Calculated properties

Task: estimate the r2SCAN+rVV10 result for Ce-doped rocksalt ZnO with Ce on 4.17% of cation sites and charge-compensating cation vacancies on 4.17% (zero pressure, one Zn$_{44}$Ce$_{2}$O$_{48}$ SQS) (remark: not checked against measurements).
Answer: cell parameter a 4.282 angstrom

Q: What does DFT-HSE06 give for Ir$_\text{Sb}$ in BiSbTe$_{3}$ in P2/m (ordered alloy)?
A: The d$_{NN}$(Ir–Te) at q = 0 is 2.68 angstrom and the displacement of Ir from the lattice site in charge state 0 is 0.26 angstrom.

Task: estimate the r2SCAN on PBEsol geometries result for the amorphous phase of Ir$_{36}$Ta$_{54}$N$_{10}$ (melt-and-quench method) (remark: not fully relaxed; a learned potential made the glass).
Answer: DOS(E$_{F}$) 0.57 states/(eV atom)

Q: What does ωB97M-V//ωB97X-D3(BJ) give for the gas-phase dissociation Y(OEt)3⁻ → Y(OEt)2 + OEt⁻ (remark: not checked against measurements)?
A: The E$_{diss}$ at 0 K is 3.54 eV.